We ran hybrid DFT (HSE06) on monoclinic Ir1 S1 Sb1 [P2_1/c] and found that its computed minimum vertical gap between the valence and conduction bands is 1.83 eV.

When hexagonal Au1 Cs1 Se1 [P6_3/mmc] is calculated with r²SCAN+rVV10, the formation energy per atom is -0.77 eV atom⁻¹.

We ran HSE06 with spin-orbit coupling on ZrCl4 [Pca21] and found that its HSE06 spin splitting at the conduction band minimum is 0.000 meV, its Eg (HSE06+SOC) is 4.90 eV, its fraction of the valence-band-edge spin texture along a single axis (HSE06) is 100 %, its HSE06 spin-splitting energy ΔE at the VBM is 5 meV, its αR (VBM, HSE06) is 0.06 eV Å and its direct–fundamental bandgap difference ΔEg in HSE06 with SOC is 0.00 eV.

When GaRhO3 [Pna21] is calculated with DFT (r2SCAN), the Fröhlich αe is 1.49, the large electron polaron binding energy is 86.5 meV, the Fröhlich polaron coupling constant αh of valence-band holes is 1.26, the Eb of the large hole polaron is 71.8 meV, the mean longitudinal optical phonon energy ħω_LO is 56 meV and the electronic dielectric constant used for the polaron calculation is 7.93.